With r²SCAN-L, we obtain for a neutral La-site vacancy (V_La) in MgLaSn6 (space group #123) (32-atom supercell) a N(E) within ~0.4 eV of EF of 0.474 states/eV per atom.
Calculations on Y2GeSb (space group #63) with DFT (LDA) (remark: doubtful: it includes the strain energy of another functional's geometry) yield a ΔEf of -1.03 eV/atom.
With DFT (PBEsol), we obtain for an Al6PAs5(010) slab (space group #8) (t_film = 12.0 Å) a mean nearest-neighbor separation of 2.413 Å, a film thickness t from the outermost nuclear positions of 10.48 Å and a smallest interatomic separation of 2.353 Å.
With PBEsol+DMFT, we obtain for V2WB6 (space group P6/mmm) a largest local d moment surviving at long times in the paramagnet of 0.225 Bohr magnetons and a largest instantaneous d-shell magnetic moment of 1.794 Bohr magnetons.